Simulation summary

With HISS, we obtain for Ti2PtNiAl2(11-20) (space group P-6m2) (8.7-Å-thick slab) a work function of 4.80 eV.
Calculations on the (101) surface of VMo4Ge3 (space group I4/mcm) (10.9 Å film) with vdW-DF3-opt1 yield a work function of 4.56 eV.
Calculations on a slab model of the (110) surface of Au2AgZn (film thickness ~10 Å) with BEEF-vdW (remark: doubtful) yield a work function of 4.72 eV.
Calculations on ZrNb2WN4(11-20) (space group P3m1) (7.4-Å-thick slab) with DFT-r2SCAN yield a work function of 3.89 eV.
With DFT-PBEsol, we obtain for the (11-20) surface of Ni3AgAl4 (space group R3m) (5.4 Å film) a work function of 4.36 eV.
With DFT-HSE06, we obtain for the (110) surface of BaYIn2 (space group P4/mmm) (5.5 Å film) (remark: doubtful) a work function of 2.99 eV.
With DFT-r2SCAN, we obtain for Hf2FeIn(110) (space group P4/mmm) (8.6-Å-thick slab) a work function of 4.27 eV.
With GAM, we obtain for Ti2Si(10-10) (space group P-62m) (11.8-Å-thick slab) a work function of 3.79 eV.
Calculations on Ni2CuSn4(0001) (space group R-3m) (8.6-Å-thick slab) with DFT-r2SCAN yield a work function of 4.23 eV.
Calculations on neutral In on the Te site (site 3 of 5) in a sheet of InSb5Se4Te5 (30-site supercell) with MS1 (remark: doubtful) yield a work function of 4.17 eV.
Calculations on a slab model of the (110) surface of Ta3Pt4 (approximately 7 Å thick, with Nb on the outermost Ta sites) with DFT-r2SCAN yield a work function of 4.63 eV.
Calculations on a slab model of the (100) surface of YFe4Ge2 (approximately 7 Å thick, with Si on the outermost Ge sites) with DFT-PBEsol yield a work function of 4.65 eV.